| Formula | Functional | VBM of BiScO3 relative to KNbO3 [eV] | Calculated E_g(BiScO3) [eV] | Calculated E_g(KNbO3) [eV] |
|---|---|---|---|---|
| BiScO3–KNbO3 heterointerface, strained to GdScO3 (001) | a dielectric-dependent hybrid with spin–orbit coupling | 0.714 | 3.573 | 2.932 |